Calculated properties

SnGe2Te6 (C2/c) / GW (G0W0 from r2SCAN) / calculated smallest valence-to-conduction band gap at the same k-point 1.446 eV
CoRhAg2Te8 (C2/m) / r2SCAN+rVV10 / N(E) within ~0.4 eV of EF 0.381 states/eV per atom / energy relative to the composition-weighted average of RhAgTe4 and CoAgTe4 in their P2/m forms -0.948 meV/atom
GaAlB3N5 (R3m), at 20 GPa / BLYP+D3 / volume 7.6 Å^3/atom
Mg2CdO3 (P-3m1), +1.6% biaxial strain in the (10-10) plane / LDA / E(ε) − E(0) 5.371 meV/atom / average of the two in-plane principal stresses (tension taken as positive) 5.069 GPa
Ni2Sn (Pmmn) / r2SCAN / formation energy per atom 0.00 eV atom⁻¹
SrNi2Cu3 (P6/mmm), on the lattice of SrNi2Zn3 / BLYP / total magnetic moment per atom 0.00 μB per atom
V3Ta2MoC6 (P4mm) / HSE06 / formation energy per atom -0.46 eV atom⁻¹
TiAuZn2 (F-43m), on the lattice of TiPdZn2 / r2SCAN / resistivity ρ at 300 K 33.8 μΩ-cm